BEEF-vdW run on Ca5Sr2Ba5 (space group No. 12) finished: density of electronic states g(E) within roughly 0.4 eV on either side of the Fermi level = 1.488 states/eV per atom
r²SCAN+rVV10 run on BiIn6Ni4Sb (space group No. 38) finished: density of electronic states g(E) within roughly 0.4 eV on either side of the Fermi level = 0.457 states/eV per atom, enthalpy of mixing ΔH_mix from the Fmm2 end members Ni2In3Bi and Ni2In3Sb = -1.843 meV atom⁻¹
r2SCAN meta-GGA run on double perovskite IrCeSr2O6, neutral Sr_Ir center, supercell of 40 atoms finished: density of electronic states g(E) within roughly 0.4 eV on either side of the Fermi level = 0.224 states/eV per atom, electron spin polarization in an energy window around E_F = -85.17 %, total spin moment per cell = 5 μ_B, maximum local spin moment = 1.053 μ_B
HISS run on TaIrCo4 (space group F-43m) (remark: doubtful: the run may have ended in a false, metastable or unconverged electronic or spin state) finished: density of electronic states g(E) within roughly 0.4 eV on either side of the Fermi level = 0.477 states/eV per atom, electron spin polarization in an energy window around E_F = -32.06 %
HSE03 run on PdIr20Hf14Sc14 (space group No. 146) finished: density of electronic states g(E) within roughly 0.4 eV on either side of the Fermi level = 0.278 states/eV per atom
optB88-vdW run on Al9Fe2Ba (space group No. 191), Mn_Fe center, with 25% manganese finished: density of electronic states g(E) within roughly 0.4 eV on either side of the Fermi level = 0.590 states/eV per atom, electron spin polarization in an energy window around E_F = -12.27 %, total spin moment per cell = 1.644 μ_B, maximum local spin moment = 1.015 μ_B
HSE06 hybrid DFT run on GdMg3 (space group No. 225), neutral Mg_Gd center, supercell of 32 atoms (remark: not the ground state) finished: density of electronic states g(E) within roughly 0.4 eV on either side of the Fermi level = 0.370 states/eV per atom, electron spin polarization in an energy window around E_F = -2.25 %, total spin moment per cell = 52.26 μ_B, maximum local spin moment = 7.021 μ_B
HSE06 hybrid DFT run on Mo4Zr4SiGe3 (space group No. 6) finished: density of electronic states g(E) within roughly 0.4 eV on either side of the Fermi level = 0.349 states/eV per atom
HSE12s run on MoTiW2Te8 (space group No. 187), neutral Ti_W center, supercell of 36 atoms finished: density of electronic states g(E) within roughly 0.4 eV on either side of the Fermi level = 0.236 states/eV per atom
DFT-LDA run on Al10CuMo (space group No. 2), neutral Mo_Al center (next to 9 Al and 3 Mo), supercell of 36 atoms finished: density of electronic states g(E) within roughly 0.4 eV on either side of the Fermi level = 0.511 states/eV per atom
r2SCAN meta-GGA run on Pd2PtY3Mg3 (space group No. 157), Sn_Mg center, substituted fraction x = 1/9 finished: density of electronic states g(E) within roughly 0.4 eV on either side of the Fermi level = 0.643 states/eV per atom
r2SCAN meta-GGA run on BiSn5Sb4 (space group No. 69), Si_Sn center (next to 1 Bi and 5 Sb), substituted fraction x = 1/15 finished: density of electronic states g(E) within roughly 0.4 eV on either side of the Fermi level = 0.471 states/eV per atom